Computed values

anatase TiO2 (I41/amd), interstitial Cu; r2SCAN, against HSE06's band edges; trap depth of the deepest defect level, relative to the nearest band edge 1.50 eV